Task: estimate the r2SCAN+D4 result for emplectite BiCuS2.
Answer: bulk modulus 59 GPa

Q: What does r2SCAN give for monoclinic Ag4MgCd8In3Se15I (No. 6)?
A: The bulk modulus is 48 GPa.

Task: estimate the r2SCAN result for tetragonal WRh4Zn3 (No. 123).
Answer: bulk modulus 222 GPa

Task: estimate the r2SCAN result for rhombohedral Zr3W2N6 (No. 166).
Answer: bulk modulus 107 GPa

Q: What does r2SCAN give for trigonal KCuPtS3 (No. 162)?
A: The bulk modulus is 59 GPa.

Task: estimate the r2SCAN result for NaAgBeSiS4 (Pc).
Answer: bulk modulus 59 GPa

Task: estimate the r2SCAN result for triclinic Ca5MgMn11BeP12 (No. 1).
Answer: bulk modulus 66 GPa

Q: What does r2SCAN+rVV10 give for monoclinic Li4CdZnIn4Se4S6 (No. 11)?
A: The bulk modulus is 42 GPa.

Task: estimate the r2SCAN result for tetragonal Ba4Ta6O13 (No. 139).
Answer: bulk modulus 167 GPa

Task: estimate the r2SCAN+U+rVV10 result for trigonal Mn7Pt2I14 (No. 147).
Answer: bulk modulus 20 GPa

Task: estimate the r2SCAN result for rhombohedral Li2Zn6Al15TaO32 (No. 166).
Answer: bulk modulus 185 GPa

Q: What does r2SCAN+rVV10 give for monoclinic SbO(SO4)F (No. 14)?
A: The bulk modulus is 49 GPa.

Q: What does r2SCAN+U+rVV10 give for tetragonal RbCu3O4 (No. 123)?
A: The bulk modulus is 60 GPa.

Q: What does r2SCAN give for cubic YMgPd2 (No. 225)?
A: The bulk modulus is 96 GPa.

Task: estimate the PBEsol result for hexagonal TiInB (No. 187).
Answer: bulk modulus 129 GPa

Task: estimate the r2SCAN result for trigonal Ra3(AsO4)2 (No. 164).
Answer: bulk modulus 50 GPa

Q: What does r2SCAN give for hexagonal Mn2CoAs3 (No. 194)?
A: The bulk modulus is 98 GPa.

Q: What does r2SCAN give for cubic BaRuIn3 (No. 221)?
A: The bulk modulus is 66 GPa.

Q: What does r2SCAN give for TiNbN2 (C2/m)?
A: The bulk modulus is 305 GPa.

Q: What does r2SCAN give for tetragonal Ni5SnSi (No. 123)?
A: The bulk modulus is 188 GPa.

Task: estimate the r2SCAN result for tetragonal TaZnAl2 (No. 123).
Answer: bulk modulus 131 GPa

Q: What does r2SCAN give for rhombohedral NaLiLa4Co2O12 (No. 148)?
A: The bulk modulus is 129 GPa.

Task: estimate the r2SCAN+rVV10 result for rhombohedral MgCN2 (No. 166).
Answer: bulk modulus 109 GPa

Q: What does r2SCAN give for rhombohedral Ta2Fe3Ge2 (No. 160)?
A: The bulk modulus is 231 GPa.